DFT results

[r2SCAN+D3(BJ)] BiSbAs2 in R3m, Mg substituting for Sb, 1 in 7: energy of substitution = -0.82 eV